DFT-PBEsol gives ZrPtGa2 (space group Pnma) a bulk modulus B of 149 GPa.
DFT-PBEsol predicts that FeCoSi (space group Pnma) has a cell volume per atom of 10 Å³ per atom.
r2SCAN+D3(BJ)-ATM predicts that Sc4Ga2O (space group I4/mmm) has a formation energy from the elements of -1.4 eV/atom.
DFT-PBEsol predicts that RhAuCu2 (space group P4/mmm) has a calculated band gap of 0.0 eV.
vdW-DF3-opt2 gives the (0 1 0) surface of InGa2N2As (space group Imm2) (5.4 Å slab) a work function of 4.4 eV.
DFT-PBEsol gives lead on the aluminum site (site 2 of 4) in Hf3WAl8 (space group R3m) (substituted fraction x = 1/32) a substitution energy of 2.6 eV.
rev-vdW-DF2 predicts that Nb substituting for W in TaWS4 (space group P-6m2) (1 in 4) has a mean density of states in a window of roughly ±0.4 eV centred on E_F of 0.476 states/eV per atom.
PBEsol+D3(BJ) gives the (10-10) surface of MgAu4Zn2Al (space group R-3m) (6.5 Å film) a work function of 4.4 eV.
DFT (r2SCAN) gives a neutral zirconium-site vacancy in Zr2AlN (space group R-3m) (52 atoms/cell) an average outward movement of the atoms coordinating the defect site of 0.110 Å and a maximum atomic displacement in the host lattice of 0.134 Å.
WC predicts that Cs2PtIClBr2 (space group Pm) (remark: doubtful: it includes the strain energy of another functional's geometry) has a formation energy referenced to the Pmm2 phases of Cs2PtCl2Br2 and Cs2PtI2Br2 of 1.493 meV per atom.
DFT (LDA) predicts that HfAg5 (space group P4/mmm) has a mean density of states in a window of roughly ±0.4 eV centred on E_F of 0.506 states/eV per atom.
DFT (LDA) predicts that ScMg2Cu2 (space group P-1) has a cell volume per atom of 18 Å³ per atom.